Simulation summary

Task: estimate the r2SCAN on HSE06 geometries result for niobium on the silicon site in zinc-blende SiGe (F$\bar{4}$3m) (an ordered alloy, charge 0, spin 1/2, about D2d symmetry, nucleus: Si with 4 Ge at 2.39 to 2.40 Å, 7.85 Å from the atom with the most spin, mean of 8 alike).
Answer: Voronoi atomic spin population ρ 0.001 electrons

Task: estimate the r2SCAN+rVV10 result for the etch step *LaBr2 + HBr(g) → *LaBr2-Br + H (on 1 O), where Br is shared with La (HBr splitting its H-Br bond; once the site has reacted with 2 HBr) on unpassivated hexagonal La$_2$O$_3$(0001) (simulation box with 1.20 nm² in-plane area).
Answer: length of the newly formed La–Br bond in the product 3.11 Å

Task: estimate the rev-vdW-DF2//r2SCAN+rVV10 result for the etch step (*Si)2(*SiH)SiF + HF(g) + H2O(g) → (*Si)2SiF2 + *SiH2 + H2O(g) (HF breaking the Si-Si dimer bond, with H2O as the proton's relay; doped with As; As in place of a subsurface Si, two bonds from the site) on dimerized Si(100)-(2×1) with one terminal Si-H bond per dimer atom (simulation box with 1.18 nm² in-plane area) (remark: r2SCAN+rVV10 missed its lab check on barriers; a higher saddle may lie on the way; a state is metallic, and so sensitive to the k-mesh; for very heavy doping, and the dopant's effect is uncertain by about 0.1 eV; the saddle covers only part of the step).
Answer: intrinsic activation barrier (referenced to the adsorbed reactants) 1.18 eV

Q: What does TASK on r2SCAN geometries give for the F-43m ZnSe host with aluminum incorporated at 3.12% of the zinc lattice positions (6.9×10²⁰ cm⁻³) (neutral dopants arranged periodically, fixed undoped r2SCAN cell, without spin-orbit interaction) (remark: not checked against measurements)?
A: The Fermi level relative to the conduction band minimum in the rigid-band model of the undoped host with the same number of electrons is 1.035 eV and the DOS(E$_F$) of the pristine host under equivalent rigid-band electron doping is 2.1e+21 per eV per cm³.

Q: What does ωB97M-V//ωB97X-D3(BJ) give for the gas-phase dissociative ionization e⁻ + Sc(OH)(OEt)2 → Sc(OH)(OEt) + OEt⁺ (rearranged) + 2 e⁻ (remark: not checked against measurements)?
A: The reaction threshold energy from thermochemistry at 0 K is 11.11 eV.

Q: What does harmonic transition-state theory on rev-vdW-DF2 give for the reaction AlH(hfac)* → AlH* + hfac* on Al/Cu-terminated θ-CuAl2(101) (hfac: hexafluoroacetylacetonate) (remark: this method missed its lab check on barriers; the surface itself rearranges; the saddle has no imaginary mode on a rigid slab)?
A: The log10 of the reverse rate coefficient in s⁻¹ per surface site at 300 °C, for unit coverages of the reacting species is 8.6.

Task: estimate the r2SCAN+rVV10 result for an N atom (in C9H24N3Zr; bonded to 2 C and Zr; accepting an H bond from O; one of 3 alike) of the adsorbed product of the step O-H* + Zr(NEtMe)4 → O-Zr(NEtMe)3* + HNEtMe on hydroxylated α-Al2O3(0001), with 15.3 bridging OH per nm² (coverage 0.73 per nm²) (remark: the product may have lower forms).
Answer: minimum bond distance r$_{min}$(N–C) 1.45 Å, longest N–C bond length 1.46 Å, interatomic distance between bonded N and Zr atoms 2.13 Å, H-to-acceptor distance in the hydrogen bond received from oxygen 2.11 Å and vertical offset Δz from the highest non-H atom of the pre-adsorption surface 2.6 Å

Task: estimate the r2SCAN on HSE06 geometries result for tin on the aluminum site in AlN (charge 0, spin 1/2, about Cs symmetry, nucleus: N with 4 Al at 1.89 to 1.90 Å, 3.49 Å from the atom with the most spin) (remark: this charge is never the stable one).
Answer: quadrupolar coupling constant C$_Q$ for nitrogen-14 -0.08 MHz and Voronoi atomic spin population ρ 0.015 electrons

Task: estimate the rev-vdW-DF2//r2SCAN+rVV10 result for the reaction H2O(g) + Cl* → OH* + HCl(g) (exchange with a surface group; the molecule's H atom bonds to the surface group's Cl atom, and the rest of the molecule stays on the surface) at a surface Ga atom on otherwise hydrogen-covered GaN(0001) surface (75% H coverage of the top-layer atoms, H bonded to a neighbouring Ga, lateral cell area 1.05 nm²) (remark: not checked against measurements).
Answer: adsorption energy before reaction (negative if bound) -1.42 eV and energy of reaction between isolated reactants and isolated products 0.81 eV

Task: estimate the PBE0-D3(BJ)//ωB97X-D3(BJ) result for the gas-phase ligand exchange SnH3Cl + AlH3 → SnH4 + AlH2Cl (remark: not checked against measurements).
Answer: H(TS) − H(separated reactants) at 298 K on the singlet (S = 0) surface -50.8 kJ mol⁻¹

Q: What does RPBE//r2SCAN+rVV10 give for the removal of one surface atom as NbI3(g) on Nb(110) surface carrying 6.5 adsorbed iodine atoms per nm², with no termination before adsorption (periodic surface cell, 0.92 nm² in area) (remark: not checked against measurements; an upper bound)?
A: The removal energy of the most easily removed site found, with surface species providing any ligands is 5.74 eV.

Q: What does PBE0-D3(BJ)/SMD//B3LYP-D4 give for the cleavage of the Si–O bond in the Sn silicate model cluster Si(OH)$_3$-OSn(OH)$_3$ by aqueous OH⁻ (microsolvated by 3 extra waters, 1 mol/L etchant, associative route) (remark: this method missed its lab check; the change with temperature is unreliable; the metal has fewer neighbors than in many solids, so may react far more easily than its film; the metal may hold too few waters; forms with a further bridge, which can be much lower, were left out)?
A: The common logarithm of the transition-state theory (TST) rate per bond per second in 1 molar etchant at 80 °C is 1.6.

Task: estimate the HISS result for cobalt on the silicon site in 3C-SiC (total spin moment of 0 μB in the +1 charge state and 1 μB in the 0 charge state) (remark: this method missed its lab check).
Answer: E(0/+) - E$_{VBM}$ 0.98 eV and E$_{CBM}$ - E(0/+) 1.77 eV

Task: estimate the ωB97M-V//ωB97X-D3(BJ) result for the prereaction complex for gas-phase formation of AlClF$_2$ and CH$_4$ from Al(CH$_3$)ClF and HF by protonolysis (singlet spin state) (remark: not checked against measurements).
Answer: ΔH(298 K) relative to separated reactants -52.6 kJ mol⁻¹

Task: estimate the binary-encounter-Bethe (BEB) theory on Hartree-Fock orbitals with an ωB97M-V threshold result for gaseous InMe3(CO) (name: carbonyltrimethylindium) (remark: this method missed its lab check).
Answer: maximum total ionisation cross section by electron impact 16.1 Å²

Q: What does rev-vdW-DF2 give for gaseous TiC20H40O5 in the saturated vapor over solid Ti2(thd)2(OiPr)6 (molecular crystal (P$\bar{1}$, 1 f.u. per primitive cell), hypothetical Hf-analogue packing, disordered crystal modelled with a single ordered arrangement) (remark: this method missed its lab check on differences between like compounds; melting and decomposition are ignored; this method overstates metal-organics' vapor pressures, on average over tenfold; a very soft mode may overstate the entropy and pressure; this functional's sublimation energies depend on the pseudopotentials)?
A: The mole fraction at the temperature giving a vapor pressure of 1 Torr is 1.

Task: estimate the DD-RSH-CAM result for niobium on the gallium site in GaP.
Answer: emission linewidth at room temperature for electron capture by the +1 charge state 0.22 eV

Task: estimate the r2SCAN ΔSCF on r2SCAN+rVV10 geometries result for a Si atom (bonded to 2 H, and to N of the surface) of intact adsorbed SiH2 on bare TiN(100) (coverage 0.86 per nm²) (remark: its lab check passed, but had no case like this).
Answer: Si 2p3/2 binding energy (referenced to the Fermi level, calibrated to one measured line) 100.52 eV

Q: What does r2SCAN+rVV10 on rev-vdW-DF2 geometries give for an ordered monolayer of the alkyne C20H38 (R-C≡CH → RCC* + ½ H2, R = octadecyl) on bare Co(0001) substrate (remark: not checked against measurements; a small difference, which magnifies errors)?
A: The differential reaction energy per molecule from 3.81 to 4.76 molecules/nm² (negative = favorable) is -3.3 eV and the differential reaction energy per molecule from 4.76 to 5.44 molecules/nm² (negative = favorable) is -2.2 eV.

Q: What does PBEsol on HSE06 geometries give for an O vacancy with 2 N in place of 2 O beside it (charge 0; 0.6 Å into the amorphous InGaZnO4 from the interface; nearest its centre are In at 1.5 Å, N at 1.8 Å and N at 1.8 Å) in a stack of amorphous InGaZnO$_4$ capped with amorphous Al$_2$O$_3$ (remark: atoms' shifts narrowly missed their lab check; one small model of the interface; includes a wider rearrangement of the stack)?
A: The defect-induced O 1s BE shift in the initial-state approximation (one atom, 3.0 Å from the defect center) is 0.38 eV, the defect-induced O 1s BE shift in the initial-state approximation (one atom, 3.2 Å from the defect center) is 0.01 eV, the defect-induced Al 2p BE shift in the initial-state approximation (one atom, 3.2 Å from the defect center) is 0.03 eV, the defect-induced O 1s BE shift in the initial-state approximation (one atom, 3.5 Å from the defect center) is 0.48 eV, the defect-induced Al 2p BE shift in the initial-state approximation (one atom, 3.6 Å from the defect center) is 0.23 eV and the defect-induced O 1s BE shift in the initial-state approximation (one atom, 3.6 Å from the defect center) is 0.03 eV.

Task: estimate the ωB97X-D3(BJ) result for the reactant complex of the gas-phase ligand exchange YCp3 + AlCl3 → YCp2Cl + AlCpCl2 (singlet spin state).
Answer: interatomic distance R(Y-C) for the bond cleaved during the reaction 2.70 Å, MBO of the Y–C bond that breaks in the reaction 1.14, interatomic distance R(Al-Cl) for the bond cleaved during the reaction 2.11 Å, MBO of the Al–Cl bond that breaks in the reaction 1.15, Y–Cl distance (bond formed in the reaction) 5.71 Å and Mayer bond order of the Y–Cl bond formed in the reaction 0.00

Q: What does r2SCAN+rVV10 with HSE06 band edges give for the argon interstitial in In$_3$AlAs$_4$ (P$\bar{4}$3m) (ordered phase of the alloy, optimal growth conditions for incorporation, Ar chemical potential 0 eV relative to its elemental reference) (remark: a lower state may be missing; the defect may not keep this charge in a larger cell; not checked against measurements)?
A: The ΔE$_f$(q = +3) with the Fermi energy at the VBM is 3.84 eV.

Task: estimate the DFT-HSE06 result for an interface-adjacent O vacancy for o-HfO$_2$(100) on a-SiO$_2$ (0.3 Å into the orthorhombic HfO2 from interface 2, at a site bonded to 2 Hf + 1 Si, Fermi level at the VBM of orthorhombic HfO2, against O2 molecules) (remark: one site in one model; the defect moves or rebonds away from this site; not converged with the cell's size; not checked against measurements).
Answer: formation energy (q = +2) -2.07 eV

Task: estimate the r2SCAN+rVV10 result for the band of the O-H stretch of weakly hydrogen-bonded OH bonded to Hf and Si (one mode per cell) at the reacting site after the step Hf-O-H* + TiCl4 → Hf-O-TiCl3* + HCl (earlier: HfCl4 binds at O-H and loses Cl as HCl, then H2O replaces the grafted group's Cl with OH, releasing HCl (three times)) on α-cristobalite SiO2(101) with 4.9 single silanols per nm² (1.6 nm² cell) (remark: the product may have lower forms).
Answer: average bond length for the stretching mode 0.979 Å, Cartesian interatomic force constant along the bond 42.8 eV/Å² and H···O hydrogen bond distance 2.28 Å

Task: estimate the DFT-PBEsol result for a single adatom of W on Ta(110) with one quarter of its top-layer sites taken by Ag (remark: the same calculation in r2SCAN+rVV10 missed its lab check on metal adatoms; the added element's arrangement is assumed).
Answer: adatom binding energy relative to the free atom (negative = bound) -6.566 eV

Q: What does DFT-PBEsol give for intergranular diffusion of Mg along the Σ5 (310)[001] symmetrical tilt boundary in fcc Al (remark: the same calculation in r2SCAN missed its lab check)?
A: The diffusion activation energy along [001], including any defect formation is 1.25 eV, the diffusion activation energy along [1$\bar{3}$0], including any defect formation is 1.38 eV, the change in diffusion activation energy from bulk to boundary (direction of lowest activation energy) is -0.08 eV and the minimum Q$_{gb}$ plus segregation energy, relative to lattice diffusion is -0.56 eV.

Q: What does DD-r2SCAN give for a titanium vacancy defect in tetragonal SrTiO$_3$ (I4/mcm) (total spin moment of 1 μB in the -1 charge state and 0 μB in the -2 charge state, with a metastable structure in the -2 charge state) (remark: one charge is never the lowest (negative U); depends on the cell's size; may include a distortion of the host itself; such values missed their lab check)?
A: The vertical emission energy for radiative electron capture at charge state -1 is 0.23 eV, the vertical electron photoionization energy of the defect in charge state -2 is 3.20 eV, the vertical transition energy for radiative hole capture, initial charge state -2 is 0.55 eV and the vertical optical ionization energy, hole to the valence band, initial charge state -1 is 3.52 eV.

Task: estimate the r2SCAN+rVV10 result for the reaction Si-O + HF → Si-F + H-O of one molecule with one Si-O bond in a-Y$_2$Si$_2$O$_7$ (at one 1.61 Å bond between the attacked Si (bonded to 4 O) and the leaving O (bonded to 1 Si and 2 Y, at 88° and 141° to the bond), selected for its low transition state) (remark: this method missed its lab check on reaction energies; a learned potential made the glass; other bonds change too; the search is unsure in glasses with a metal; the molecule splits at another bond first; the attacked bond doesn't fully break).
Answer: reaction energy relative to the gas-phase molecule and the pristine glass (negative = exothermic) -0.50 eV

Task: estimate the r2SCAN+rVV10 result for the band of the antisymmetric C-H stretch of CH3 bonded to Si (6 modes per cell) at the reacting site after the step SiMe3(NMe2) → SiMe3* + NMe2* on bare monoclinic ZrO2(-111) (1.3 nm² cell) (remark: such values missed their lab check in r2SCAN+rVV10; the product may have lower forms).
Answer: min. harmonic freq. in the band 3077 cm-1 and ω$_{harm}$ (highest mode of the band) 3112 cm-1

Q: What does harmonic transition-state theory on optB88-vdW//rev-vdW-DF2 give for the reaction CH3CH(CH3)OH* → CH3CH(CH2)OH* + H* on Ir(111) precovered with 1.9 hfac per nm² (1.61 nm² cell, hfac: hexafluoroacetylacetonate) (remark: the same calculation in rev-vdW-DF2 missed its lab check on clean surfaces' barriers; any barrier to entering the layer is left out; may be too fast, as any rise to the separated fragments isn't counted)?
A: The log10 of the probability of reaction per impinging gas molecule at 300 °C, provided the layer does not block it is -1.3.

Task: estimate the PBEsol on r2SCAN geometries result for vacancy-mediated migration of magnesium in ZrN (Fm$\bar{3}$m) (substitutional on the Zr site, paired with V_Zr) (remark: the same calculation in r2SCAN missed its lab check).
Answer: E$_a$ for diffusion at constant c$_v$ 4.22 eV

Task: estimate the r2SCAN+rVV10 result for the etch step (*Ge)3GeF + NH3(g) → (*Ge)3Ge(NH2) + HF(g) (NH3 replacing F) on Ge(111):F with one F per top Ge (periodic surface cell, 1.25 nm² in area) (remark: not checked against measurements).
Answer: adsorption energy before reaction (negative if bound) -0.85 eV, E$_{rxn}$, isolated reactants to isolated products 0.23 eV, reaction energy to the adsorbed products, referenced to the separated reactants, excluding desorption -0.30 eV and ΔE$_{des}$ of the gaseous product 0.53 eV